| formula | space group | theory | inversion energy by HSE06 (negative if inverted) [eV] | band gap by HSE06 with spin-orbit coupling [eV] | topological band gap by HSE06 [eV] |
|---|---|---|---|---|---|
| antimony telluride (Sb<sub>2</sub>Te<sub>3</sub>) | No. 12 | HSE06 with spin-orbit coupling | 0.67 | 0.22 | 0.00 |